Ga3AlP3As [P3m1], neutral Ga vacancy (next to 3 As and 1 P), 32-atom cell
functional: GGA-PBEsol
remark: doubtful
net spin magnetic moment per cell: 0.445 μ_B
largest atomic spin magnetic moment: 0.120 μ_B

Zr3TiS5Se3 [P3m1], Cl substituting for S (site 5 of 5), 6.67% Cl
functional: rVV10
remark: doubtful
net spin magnetic moment per cell: 0.992 μ_B
largest atomic spin magnetic moment: 0.274 μ_B

CdS3Se3Zn5 [P3m1], neutral Zn monovacancy (site 3 of 5), 36-atom host supercell
functional: GGA-PBEsol
net spin magnetic moment per cell: 0.100 μ_B
largest atomic spin magnetic moment: 0.020 μ_B

lithium aluminum disulfide [R3m], neutral Al monovacancy, 28-atom host supercell
functional: GGA-PBEsol
net spin magnetic moment per cell: 1 μ_B
largest atomic spin magnetic moment: 0.253 μ_B

BaCaO8W2 [I-4], In incorporated on the Ca sublattice, substituted fraction x = 1/4
functional: r²SCAN
net spin magnetic moment per cell: 1 μ_B
largest atomic spin magnetic moment: 0.308 μ_B

KMnO2 [Pnma], neutral K vacancy, 32-atom cell
functional: GGA-PBEsol
net spin magnetic moment per cell: 1 μ_B
largest atomic spin magnetic moment: 2.994 μ_B

Mg6CdZnO8 [P4/mmm], As substituting for O (next to 6 Mg), 1 in 16
functional: PBE+D3(BJ)
net spin magnetic moment per cell: 0.971 μ_B
largest atomic spin magnetic moment: 0.457 μ_B

Mo2S3Te [P3m1], neutral S monovacancy (site 2 of 3), 24-atom host supercell
functional: HSEsol
remark: doubtful
net spin magnetic moment per cell: 0.500 μ_B
largest atomic spin magnetic moment: 0.256 μ_B

CrKP2S7 [C2], neutral native S interstitial, 33-atom host supercell
functional: GGA-PBE
net spin magnetic moment per cell: 9 μ_B
largest atomic spin magnetic moment: 2.598 μ_B

Ruddlesden–Popper O7Sr3Ti2 [I4/mmm], N incorporated on the O sublattice (site 3 of 3), x_N = 3.57%
functional: GGA-PBE
net spin magnetic moment per cell: 1 μ_B
largest atomic spin magnetic moment: 0.538 μ_B

MgCo2O4 [Fd-3m], neutral Co vacancy, 28-atom cell
functional: GGA-PBEsol
net spin magnetic moment per cell: 2.998 μ_B
largest atomic spin magnetic moment: 0.409 μ_B

O6Pb2SnTi [R3m], Sb incorporated on the Pb sublattice (site 2 of 2), substituted fraction x = 1/6
functional: GGA-PBEsol
remark: doubtful
net spin magnetic moment per cell: 0.312 μ_B
largest atomic spin magnetic moment: 0.173 μ_B

Mg2SSe [R3m], Sb incorporated on the Mg sublattice (next to 3 S and 1 Se), substituted fraction x = 1/14
functional: LDA
net spin magnetic moment per cell: 1 μ_B
largest atomic spin magnetic moment: 0.245 μ_B

GeSi5N8 [I-4], neutral Si vacancy (site 2 of 2), 28-atom cell
functional: GGA-PBE
net spin magnetic moment per cell: 4 μ_B
largest atomic spin magnetic moment: 0.231 μ_B

PS3Zn [C2/m], neutral S-on-P antisite, 30-atom host supercell
functional: r²SCAN
remark: doubtful: the moment doesn't fit the electron count, so bands are partly filled on this k-mesh
net spin magnetic moment per cell: 0.780 μ_B
largest atomic spin magnetic moment: 0.127 μ_B

GeO4Si [C2], N incorporated on the O sublattice (site 2 of 5), x_N = 12.5%
functional: PBE+D3
net spin magnetic moment per cell: 1 μ_B
largest atomic spin magnetic moment: 0.689 μ_B

HfO8Ti3 [Immm], Nb incorporated on the Ti sublattice (site 2 of 2), x_Nb = 16.7%
functional: mBJ
remark: doubtful: the moment doesn't fit the electron count, so bands are partly filled on this k-mesh
net spin magnetic moment per cell: 0.601 μ_B
largest atomic spin magnetic moment: 0.242 μ_B

BCa3N3 [P4/mmm], Si incorporated on the N sublattice (next to 1 B), substituted fraction x = 1/12
functional: PBE+D3(BJ)
remark: doubtful
net spin magnetic moment per cell: 0.238 μ_B
largest atomic spin magnetic moment: 0.039 μ_B

cubic perovskite CsCdF3 [Pm-3m], neutral Cs vacancy, 40-atom cell
functional: r²SCAN
remark: doubtful
net spin magnetic moment per cell: 0.001 μ_B
largest atomic spin magnetic moment: 0.000 μ_B

barium titanate [Amm2], neutral Ba monovacancy, biaxial ε∥ = -2.4% on (001), 30 atoms/cell
functional: GGA-PBE
remark: doubtful: the moment doesn't fit the electron count, so bands are partly filled on this k-mesh
net spin magnetic moment per cell: 1.732 μ_B
largest atomic spin magnetic moment: 0.163 μ_B

CO6Si2 [C2], B incorporated on the C sublattice, substituted fraction x = 1/6
functional: r2SCAN+D4
remark: doubtful: the cell isn't fully relaxed
net spin magnetic moment per cell: 1 μ_B
largest atomic spin magnetic moment: 0.258 μ_B

Ge3Si13 [Pm], neutral Si monovacancy (site 10 of 13), 32-atom host supercell
functional: GGA-PBE
remark: doubtful
net spin magnetic moment per cell: 0.106 μ_B
largest atomic spin magnetic moment: 0.013 μ_B

Cu2ZnHfS4 [I-4], Co substituting for Cu (site 1 of 2), 1 in 8
functional: GGA-PBEsol
net spin magnetic moment per cell: 2 μ_B
largest atomic spin magnetic moment: 1.611 μ_B

CuIn2O4 [Fd-3m], neutral O interstitial, 28-atom cell
functional: GGA-PBE
net spin magnetic moment per cell: 1.999 μ_B
largest atomic spin magnetic moment: 0.557 μ_B

nitratine (sodium nitrate), Hg incorporated on the Na sublattice, substituted fraction x = 1/8
functional: mBJ
net spin magnetic moment per cell: 1 μ_B
largest atomic spin magnetic moment: 0.585 μ_B

AlAs2Ga3P2 [R3m], neutral native P interstitial, 32-atom host supercell
functional: WC
remark: doubtful: the moment doesn't fit the electron count, so bands are partly filled on this k-mesh
net spin magnetic moment per cell: 0.596 μ_B
largest atomic spin magnetic moment: 0.115 μ_B

barium iron niobate [P4/mmm], Pb incorporated on the Ba sublattice, substituted fraction x = 1/6
functional: HSE03
remark: not the ground state
net spin magnetic moment per cell: 14.99 μ_B
largest atomic spin magnetic moment: 4.028 μ_B

Al3PAsSb [P3m1], neutral Al vacancy (next to 3 As and 1 Sb), 24-atom cell
functional: TPSS
remark: doubtful
net spin magnetic moment per cell: 0.000 μ_B
largest atomic spin magnetic moment: 0.000 μ_B

HZO [P-421m], neutral Hf monovacancy, 24-atom host supercell
functional: GGA-PBEsol
remark: doubtful
net spin magnetic moment per cell: 4 μ_B
largest atomic spin magnetic moment: 0.797 μ_B

MgO3Zn2 [P63mc], neutral Mg monovacancy, 48-atom host supercell
functional: r²SCAN
net spin magnetic moment per cell: 1.914 μ_B
largest atomic spin magnetic moment: 0.426 μ_B

AlGaN2 [P3m1], neutral Al monovacancy (site 2 of 2), 32-atom host supercell
functional: r²SCAN
net spin magnetic moment per cell: 3 μ_B
largest atomic spin magnetic moment: 0.538 μ_B

ThCl4 [I41/amd], neutral Cl vacancy, 30-atom cell
functional: GGA-PBEsol
net spin magnetic moment per cell: 1 μ_B
largest atomic spin magnetic moment: 0.199 μ_B